Computed values

| compound | symmetry | system | method | remark | result |
|---|---|---|---|---|---|
| CH₂CHC on the Al/Cu-terminated η2-CuAl(001) surface, with a the longest and b the shortest cell axis | - | - | optB88-vdW//rev-vdW-DF2 | the same calculation in rev-vdW-DF2 missed its lab check | formation energy (against CH4(g) and H2(g)) 3.57 eV |
| amorphous-phase MgAl₂O₄ | - | one triplet O2 molecule, at one cell's lowest site, centred 2.29 Å from the nearest atom of the undisturbed glass, closest contact O to Mg 2.24 Å | r²SCAN+rVV10 | not checked against measurements; a learned potential made the glass; bonds of the glass change; the search can miss sites where the gas takes an electron or reacts | solution energy (from the free gas, negative if bound) 0.27 eV; zero-point correction to the solution energy 0.05 eV |
| bare iridium (111) substrate | - | band of the antisymmetric C-H stretch of CH3 bonded to N (2 modes per cell) at the reacting site before the step NMe2* + H* → HNMe2 (earlier: HNMe2 dissociates at a bond to H), 1.0 nm² cell | DFT-PBEsol | such values missed their lab check in r2SCAN+rVV10 | harmonic wavenumber (intensity-weighted mean) 3000 cm-1 |
| the reaction SiCl4* → SiCl3* + Cl* on Si-terminated NbSi2(10-12) precovered with 16.9 Nb per nm² | - | 1.53 nm² cell | RPBE//rev-vdW-DF2 | the surface itself rearranges; the layer rearranges into a lower form than its reference; the layer is metastable; only an estimate, as no saddle converged; a reactant or product has no intact minimum | energy of the transition state relative to the gas-phase reactant 0.04 eV; energy of the transition state less that on the clean surface, both relative to the gas -0.94 eV |
| ruthenium metal (Ru) | Fm3̄m | in shear on (111) along [-1-12], other stresses relaxed | DFT (r2SCAN) | this method missed its lab check; in r2SCAN an instability sets in before the peak | ideal shear strength (first peak of the true stress) 32.7 GPa; ratio of the ideal strength to the shear modulus 0.213 |
| periodic bulk crystal of GaF₃ | R-3c | etch reaction GaF3(s) + 3 CF3COOH(g) → Ga(CF3COO)3(g) + 3 HF(g) | HSE06-D3(BJ)//r²SCAN+rVV10 | only r2SCAN+rVV10 has a lab check's verdict | overall reaction energy per atom removed 2.10 eV |
| platinum dialuminide (PtAl₂) | Fm3̄m | Ga dissolved, rich limits set by the pure elements or spontaneous vacancies, ignoring other compounds | optB86b-vdW on r²SCAN geometries | the same calculation in r2SCAN missed its lab check | equilibrium activation energy of diffusion by Al vacancies, from its most stable site (Pt-rich) 1.88 eV; equilibrium activation energy of diffusion by Al vacancies, from its most stable site (Al-rich) 4.16 eV |
| rutile (titania) | - | Ce(Ti) | r²SCAN with HSE06 band edges | a further charge may be stable; not checked against measurements | only stable charge 0.00 e |
| hexagonal 4H-SiC(112̄0), initially bare, with H adsorbed at 29.8 per nm² | - | reaction H(g) → H(surface), 1.07 nm² cell | rev-vdW-DF2//r²SCAN+rVV10 | r2SCAN+rVV10 missed its lab check on metals; a rebuilt layer, which a real surface needn't reach | mean reaction energy (from zero up to this coverage) -3.02 eV |
| amorphous In-Ga-Zn oxide (In:Ga:Zn = 3:1:1) | - | O atom (bonded to 2 In and 2 Zn; 3.87 Å from the defect) at interstitial H (charge +1; as a hydroxyl; nearest metals In at 2.5 Å, Ga at 2.6 Å, In at 2.7 Å, In at 2.7 Å and In at 2.7 Å) | LAK on r²SCAN geometries | such values missed their lab check; a learned potential made the glass | quadrupole coupling C_Q of ¹⁷O 2.28 MHz |
| the aqueous cleavage of the Si-O bond of Si(OH)3-OTi(OH)3 (a cluster model of a silicate of Ti) by HF | - | 3 further explicit waters, etchant at 1 mol/L, associative path | ωB97M-V/SMD//B3LYP-D4 | this method missed its lab check; the metal has fewer neighbors than in many solids, so may react far more easily than its film; the metal may hold too few waters; forms with a further bridge, which can be much lower, were left out | gas-phase electronic part of the Gibbs energy barrier at 25 °C -0.3 kJ/mol; continuum solvation part of the Gibbs energy barrier at 25 °C 34.5 kJ/mol; zero-point part of the Gibbs energy barrier at 25 °C -0.3 kJ/mol; thermal enthalpy part of the Gibbs energy barrier at 25 °C -3.2 kJ/mol; entropic (-TΔS) part of the Gibbs energy barrier at 25 °C 7.2 kJ/mol |
| HfF₄(100) + 1 HfF₄ unit | - | ligand transfer F* + Hhfac → hfac* + HF, which hands hfac to the added Hf atom (originally bonded to 6 F), 1.52 nm² cell | RPBE//r²SCAN+rVV10 | not checked against measurements | energy of the most strongly bound state found (relative to the separated reactants) 0.65 eV |
| (101) surface of α-cristobalite SiO₂ with 4.9 Q³ silanols/nm² | - | band of the Si-O stretch of OH bonded to Si (mixed with the bend of OH bonded to Si; motion of the slab's own bonds; the higher in wavenumber of 2 such; 5 modes per cell) at the reacting site after the step O-MoOCl3* + H → O-MoOCl2* + HCl (earlier: MoOCl4 binds at O-H and loses Cl as HCl), 1.6 nm² cell | DFT-PBEsol | not checked against measurements; the product may have lower forms | infrared intensity (per cell, field normal to the surface) 9.5 km/mol |
| Tb-substituted Pbca Hf₀.₅Zr₀.₅O₂ (antipolar orthorhombic), Tb/(all cations) = 6.25%, compensating O vacancy site fraction = 1.56% | - | stress-free, one quasi-random Hf15Zr15Tb2O63 cell | DFT (LDA) | not checked against measurements | shortest edge of the pseudocubic cell 4.986 Å; middle edge of the pseudocubic cell 5.046 Å; longest edge of the pseudocubic cell 5.208 Å |
| Ta4N5 | I4/m | Ti on Ta's site | optB86b-vdW on r²SCAN geometries | not checked against measurements | solution energy (against bulk Ti and bulk Ta) -1.34 eV |
| amorphous oxide of In and Ga in the atomic ratio 2:1 | - | O atom (neighbours In at 2.06 Å (which has 6 O), In at 2.18 Å (6 O), In at 2.24 Å (6 O), In at 2.48 Å (5 O); 2.58 Å from the defect) at an O vacancy holding one H (charge +1; as H on metal; the missing O was bonded to 2 In and 1 Ga; nearest metals Ga at 1.9 Å, In at 2.1 Å, In at 2.7 Å, In at 3.3 Å and In at 3.5 Å) | r²SCAN ΔSCF | not checked against measurements; a learned potential made the glass; without the cell's charged background, about 0.2 eV higher per unit of positive charge | core-level O 1s binding-energy shift (relative to its element's mean in the defect-free film) 0.15 eV |
| Si vacancy near the interface of nitridated SiO₂ with the polar faces of 4H-SiC | - | 3.8 Å into the 4H-SiC from interface 2, the C face, (000-1), of 4H-SiC against nitrided SiO2, at a site bonded to 4 C | hybrid DFT (HSE06) | one site in one model; the defect moves or rebonds away from this site; this method missed its lab check | effective correlation energy U (charge -1) 0.45 eV |
| a-In–Ga–Zn–O with cation ratio In:Ga:Zn = 2:1:3 | - | O atom (bonded to 3 In and 1 Zn; 2.94 Å from the defect) at an O vacancy holding one H (charge +1; as H on metal; the missing O was bonded to 1 In and 2 Zn; nearest metals Zn at 1.8 Å, In at 2.0 Å, Zn at 2.6 Å, Zn at 3.4 Å and Zn at 3.4 Å) | HSE06 on r²SCAN geometries | such values missed their lab check; a learned potential made the glass | quadrupole coupling C_Q of ¹⁷O -2.86 MHz |
| reaction AlCl3* → AlCl2* + Cl* on Al-terminated γ-TiAl(110) precovered with 6.6 I per nm² | - | 1.37 nm² cell | optB88-vdW//rev-vdW-DF2 | the same calculation in rev-vdW-DF2 missed its lab check on clean surfaces' barriers; the surface itself rearranges; the barrier may be far too high, as the path may not begin at the reactant's lowest pose; may include a further rebuilding of the surface | activation barrier from the adsorbed reactant 0.96 eV |
| conversion of one PtF₆(g) with 3 CH₃CH₂OH(g) to Pt(s), releasing 3 CH₃CHO(g) and 6 HF(g) | - | - | rev-vdW-DF2 | this method missed its lab check, putting depositions too far uphill | electronic reaction energy -5.93 eV; reaction free energy with each gas at 1 bar (200 °C) -9.79 eV; reaction free energy with each gas at 1 bar (300 °C) -10.50 eV; reaction free energy with each gas at 1 bar (400 °C) -11.22 eV |
| In on W's site in amorphous W39Si23N38 | - | mean over sites | PBEsol on r²SCAN geometries | not checked against measurements; a learned potential made the glass; some hops differ from the host atom's; only 1 site gave a value; sites were chosen for an easy hop of the host's atom | activation energy of the vacancy hop relative to W's own (barrier difference less binding) -0.56 eV |
| first intermediate in the aqueous cleavage of the Hf-N bond of Hf(NH2)3-NHHf(NH2)3 (a cluster model of a nitrogen-rich nitride of Hf) by F⁻ | - | 3 further explicit waters, etchant at 1 mol/L, a path on which the metal first binds the new group; at this point: with the bond whole and a new group other than water on the metal | ωB97M-V/SMD//B3LYP-D4 | - | Hf-N Wiberg bond order (bond to the leaving group) 0.46; intrinsic atomic orbital charge on the central Hf 1.53 e; intrinsic atomic orbital charge on the leaving N -0.98 e |
| the gas-phase ligand exchange RuOF4 + Al(C2H5)3 → RuO(C2H5)F3 + Al(C2H5)2F | - | - | transition-state theory with Eckart tunneling on PBE0-D3(BJ)//ωB97X-D3(BJ) (ωB97X-V for some structures) | not checked against measurements; overstated, as the saddle lies below the reactants | log10 of the rate constant in cm³ molecule⁻¹ s⁻¹ (100 °C, high-pressure limit) -9.6; log10 of the rate constant in cm³ molecule⁻¹ s⁻¹ (200 °C, high-pressure limit) -10.2; log10 of the rate constant in cm³ molecule⁻¹ s⁻¹ (300 °C, high-pressure limit) -10.9; log10 of the rate constant in cm³ molecule⁻¹ s⁻¹ (400 °C, high-pressure limit) -11.5 |
| antipolar Pbca-Hf₀.₅Zr₀.₅O₂ with 6.25% of the host cations replaced by scandium and 3.12% by tungsten | - | stress-free, one quasi-random Zr15Hf14Sc2WO64 cell | r²SCAN+rVV10 | - | mean Bader charge of Sc 2.14 e; mean Bader charge of Hf 2.73 e; mean Bader charge of Zr 2.69 e; mean Bader charge of W 3.14 e; mean Bader charge of O -1.34 e |
| P substituting for Al at the coincidence interface of IrAl(110) with Ta-terminated WC-type TaN(0001) | - | most stable site, one solute atom per 1.14 nm², matched at 9:16 surface cells, rotated by 5.9°, TaN strained by -0.4% and -4.2% | DFT (r2SCAN) | an idealized interface, with no sites tried inside the TaN | shortest P-Ir distance from the solute 2.38 Å; shortest P-Ta distance from the solute 2.49 Å; shortest P-Al distance from the solute 3.00 Å; Bader charge of the P solute -0.38 e; Voronoi volume of the P solute 13.7 Å³ |
| Mg_1 on Nb(110) | - | - | transition-state theory on PBEsol with r²SCAN+rVV10's prefactor | the same calculation in r2SCAN+rVV10 missed its lab check on barriers; only a scale, as the barrier is under 3 kT | rate per path of hopping in the easiest direction (100 °C) 8.3e+10 s⁻¹; rate per path of hopping in the easiest direction (250 °C) 1.9e+11 s⁻¹; rate per path of hopping in the easiest direction (400 °C) 3.1e+11 s⁻¹ |
| [Hf(C₃H₂O₄)₂(OH)(H₂O)₂]⁻ anion in water | - | pentagonal bipyramidal, singlet, ligand bound by 4 carboxyl O; ligand, in any protonation state: malonate | ωB97M-V/SMD//B3LYP-D4 with 12 explicit outer waters | - | total intrinsic atomic orbital charge on the outer waters -0.18 e |
| baddeleyite (zirconium dioxide) | - | Nb(Zr)-Fᵢ, charge -2, spin 1, about C1 symmetry, nucleus: Zr with 7 O at 2.08 to 2.25 Å, 3.51 Å from the atom with the most spin | hybrid DFT (HSE06) | not checked against measurements | quadrupole coupling eQVzz/h of ⁹¹Zr -17.2 MHz; field-gradient asymmetry η 0.73 |
| wet acid-etch step hydrolysing the Sn-O bond of SnF₃-OSi(OH)₃, a cluster model of Sn silicate, with H₃O⁺ in water | - | 3 further explicit waters, etchant at 1 mol/L, hydrolysis | ωB97M-V/SMD//B3LYP-D4 | this method missed its lab check; includes the metal's uptake of water; the metal may hold too few waters; forms with a further bridge, which can be much lower, were left out | electronic energy of the reactant complex relative to the separated reactants -173.9 kJ/mol; electronic energy of the transition state relative to the separated reactants (Sn-O breaks) -124.3 kJ/mol; electronic energy of the product complex relative to the separated reactants -168.4 kJ/mol |
| antipolar orthorhombic (Pbca) HfO2 with Sr on 6.25% of the cation sites and compensating vacancies on 3.12% of the O sites, with the dopants filling adjacent cation planes in turn, normal to the polar phase's c axis | - | stress-free, Hf30Sr2O62 cell | DFT (r2SCAN) | not checked against measurements | energy relative to the polar Pca21 phase -7.8 meV per formula unit |
| the aqueous conversion of [Ge(C4H4O5)(OH)3]⁻ (trigonal bipyramidal, singlet, ligand bound by 1 alcohol O and 1 carboxyl O, protonated at carboxyl O) to [Ge(C4H3O5)(OH)2]⁻ (square pyramidal, singlet, ligand bound by 1 alcohol O and 2 carboxyl O) | - | balanced by liquid water; ligand, in any protonation state: L-malate | r²SCAN-D4/SMD//B3LYP-D4 with no outer waters | not checked against measurements | standard Gibbs energy change at 25 °C 18.2 kJ/mol |
| a-In–Ga–Zn–O with cation ratio In:Ga:Zn = 5:1:3 | - | O atom (bonded to 2 In and 1 Ga at 1.87 to 2.14 Å), defect-free, quenched sample 6 | HSE06 on r²SCAN geometries | such values missed their lab check; a learned potential made the glass | quadrupole coupling C_Q of ¹⁷O 3.13 MHz |